First-principles data

r2SCAN+rVV10 gives Y8ZnP3Te4 [R-3m] a unscreened plasma energy of free electrons of 2.38 eV, a lowest plasmon of 15.97 eV, a sunlight absorbed by an opaque piece of 61 %, a daylight through a 10 nm film of 57 %, a width of hyperbolic range of 0.00 eV and a mean interband ε2 from 800 to 2500 nm of 19.

r2SCAN gives Ru2Rh6Pt [C2/m] a unscreened plasma energy of free electrons of 6.51 eV, a least unscreened plasma energy over polarisations of 5.97 eV, a lowest plasmon of 9.16 eV, a plasmonic quality −ε1/ε2 at 633 nm of 0.97, a sunlight absorbed by an opaque piece of 17 % and a daylight through a 10 nm film of 9 %.

r2SCAN gives ordered MgIn0.75Al0.25 [P4/mmm] a unscreened plasma energy of free electrons of 9.15 eV, a least unscreened plasma energy over polarisations of 8.39 eV, a lowest plasmon of 11.92 eV, a plasmonic quality −ε1/ε2 at 633 nm of 0.72, a sunlight absorbed by an opaque piece of 13 % and a daylight through a 10 nm film of 13 %.

r2SCAN predicts that Ni4Sn4Sr3 [Immm] has a unscreened plasma energy of free electrons of 3.45 eV, a least unscreened plasma energy over polarisations of 2.18 eV, a lowest plasmon of 12.10 eV, a plasmonic quality −ε1/ε2 at 633 nm of 0.21, a sunlight absorbed by an opaque piece of 44 % and a daylight through a 10 nm film of 40 %.

r2SCAN predicts that LaMgAg2Al [I-4m2] has a unscreened plasma energy of free electrons of 4.94 eV, a least unscreened plasma energy over polarisations of 4.03 eV, a lowest plasmon of 10.99 eV, a plasmonic quality −ε1/ε2 at 633 nm of 0.69, a sunlight absorbed by an opaque piece of 33 % and a daylight through a 10 nm film of 37 %.

r2SCAN predicts that Sc4Pt3Ge [R-3m] has a unscreened plasma energy of free electrons of 4.95 eV, a least unscreened plasma energy over polarisations of 4.30 eV, a lowest plasmon of 12.99 eV, a plasmonic quality −ε1/ε2 at 633 nm of 0.24, a sunlight absorbed by an opaque piece of 42 % and a daylight through a 10 nm film of 43 %.

r2SCAN predicts that Pu [P6_3/mmc] has a unscreened plasma energy of free electrons of 2.19 eV, a least unscreened plasma energy over polarisations of 1.87 eV, a lowest plasmon of 11.97 eV, a plasmonic quality −ε1/ε2 at 633 nm of 0.37, a sunlight absorbed by an opaque piece of 30 % and a daylight through a 10 nm film of 14 %.

r2SCAN gives LaMg6Sc [P4/mmm] a unscreened plasma energy of free electrons of 3.35 eV, a least unscreened plasma energy over polarisations of 3.25 eV, a lowest plasmon of 11.08 eV, a plasmonic quality −ε1/ε2 at 633 nm of 0.39, a sunlight absorbed by an opaque piece of 37 % and a daylight through a 10 nm film of 32 %.